Computed values

PET-OMat-S (machine-learned potential) run on La3TeS2 in P-3m1 finished: volume = 28.1 Å3/atom
DFT (PBEsol) run on LiSrBa in I4mm finished: ρλ perpendicular to the c-axis = 19.34 10⁻¹⁶ Ω m², c-axis resistivity–mean free path product = 38.63 10⁻¹⁶ Ω m², isotropic Poisson ratio (VRH) = 0.227, polycrystalline longitudinal sound velocity = 2.652 km s⁻¹, speed of sound (shear waves, polycrystal) = 1.576 km s⁻¹, Debye temperature from elastic constants = 147.2 K
BEEF-vdW run on In2Ba3O6 in I4/mmm, ε_biax = +2% in the (110) plane, all other strains zero finished: strain-induced change in total energy = 8.145 meV atom⁻¹, mean biaxial stress (tension positive) = 3.682 GPa
hybrid DFT (HSE06) run on PdZrGe in P63mc (remark: doubtful: it includes the strain energy of another functional's geometry) finished: formation enthalpy = -0.99 eV per atom